DFT results

MgPtAgGa in F-43m / PBEsol / atomic volume: 16 A^3/atom
Mg2Au2Ag3 in C2/m / PBEsol / atomic volume: 17 A^3/atom